Calculations on the La$_\text{Hf}$–Li$_\text{i}$ pair in monoclinic HfO$_2$ (charge +2, spin 1, about C1 symmetry, nucleus: Hf with 7 O at 2.04 to 2.20 Å and 1 Li at 2.51 Å, 2.08 Å from the atom with the most spin) with HSE yield a Voronoi spin population of the atom of -0.020 electrons, a local s-channel spin population (PAW-sphere projection) of -0.001 electrons, a p contribution to the site's PAW-sphere spin magnetisation of -0.001 electrons and a d-projected spin magnetization within the atom's PAW sphere of -0.021 electrons.